Computed values

Crystal, Symmetry, System, Theory, Remark, Result
rhombohedral Bi3SbTe6, R-3m, "Pd_{i}, an ordered alloy", HSE06 hybrid DFT, this charge state isn't settled, dNN(Pd–Te) at q = +1 2.81 Å
cubic CdMg3Te4, P-43m, "Pd_{Mg}, an ordered alloy", r2SCAN+rVV10, -, "dNN(Pd–Te) at q = -1 2.69 Å; Δr(Pd) from the lattice site, q = -1 0.00 Å; dNN(Pd–Te) at q = -2 2.67 Å; Δr(Pd) from the lattice site, q = -2 0.02 Å"